Computed values

Compound; Symmetry; Theory; Real part of the dielectric function at 633 nm; Imaginary part of the relative permittivity at 633 nm
Ba2Au6GaAl; C2/m; r2SCAN; -6.5; 14
Sc4ZrCu; P4/mmm; r2SCAN; -5.3; 12
Ba2AlBi2; Ibam; r²SCAN+rVV10; 9.9; 10
LaIrGe; I41md; r2SCAN; 4.7; 23
BaMgCu2; R-3m; r2SCAN; -10; 8.2
Ca2NiCuAs2; P-6m2; r2SCAN; 4.9; 7.9
MgTaPd2; P4/mmm; r2SCAN; -7.8; 17
Cu4Au3Ga2; C2/m; r2SCAN; -13; 13